Calculated properties

DD-PBE0 on HSE06 geometries gives platinum substituting for aluminum (Pt_Al) in 2H-AlN (charge +1, spin 1, about C3v symmetry, nucleus: Al with 4 N at 1.87 to 1.91 Å, 2.99 Å from the atom with the most spin, mean of 3 alike) (remark: the sign means little, as η is near 1) a quadrupole coupling eQVzz/h of ²⁷Al of -4.70 MHz.